| formula | symmetry | system | functional | remark | substitution energy [eV] |
|---|---|---|---|---|---|
| InNi<sub>6</sub>As | P4/mmm | substitutional Hg impurity at the In site, 1 in 4 | GGA-PBEsol | - | 1.07 |
| TaIrSi | Pnma | Ru substituting for Ir, 1 in 8 | PET-OMat-S (machine-learned potential) | - | 0.40 |
| HfCuRbN<sub>2</sub> | P-4m2 | substitutional Pd impurity at the Cu site, 1 in 6 | GGA-PBE | - | 0.93 |
| MoW<sub>3</sub>O<sub>12</sub> | P4 | substitutional Ta impurity at the W site (site 1 of 3), 1 in 6 | GGA-PBE | doubtful: it includes the strain energy of another functional's geometry | -0.82 |